Simulation summary

Calculations on an O3≡Si• dangling bond near the SiO₂/Si₀.₇₅Ge₀.₂₅(001) interface, with the Si₀.₇₅Ge₀.₂₅ pseudomorphically strained to Si (3.6 Å into the amorphous SiO2 from interface 2, total charge 0, reaction: Si-H + NH3 → Si-NH2 + H2) with RPBE (remark: one path at one site in one model; not checked against measurements) yield an energy of the transition state relative to the neutral passivated site alone and NH3 in the gas of 1.87 eV.